## substrate-free ZrO2 film 2 cation layers thick, cut parallel to the (110) plane of the tetragonal P42/nmc crystal, indexed with a = 3.6 Å, b = 3.6 Å, c = 5.2 Å, slab cell relaxed in plane, per-area values normalized to the as-cut area, no adsorbates
r2SCAN+rVV10 results
remark: not checked against measurements; the film left that phase as it relaxed, and what it became depends on the search
surface excess energy per unit area relative to the parent crystal, averaged over both sides: 0.954 J m-2
E − E(bulk monoclinic P21/c): 848.5 meV per cation
size of the vacuum-level shift from one face to the other: 0.00 eV